Formula	Symmetry	Method	Result
PbSnFe	Ima2	MACE-MPA-0 (machine-learned potential)	E_form 0.2 eV atom⁻¹
Cd6STeSe4	C2/m	r2SCAN meta-GGA	electronic density of states near the Fermi level (within about 0.4 eV) 0.269 states/eV per atom